Computed values

According to r²SCAN, an O atom (bonded to 1 In, 1 Ga and 2 Zn; 3.92 Å from the defect) at interstitial H (charge +1; as a hydroxyl; nearest metals Ga at 2.5 Å, Zn at 2.7 Å, Zn at 2.7 Å, In at 2.8 Å and Zn at 2.8 Å) in amorphous InGaZnO4 (cooled at 3 K/ps) (remark: such values missed their lab check; a learned potential made the glass) has a quadrupole coupling C_Q of ¹⁷O of 2.94 MHz and a field-gradient asymmetry η of 0.78.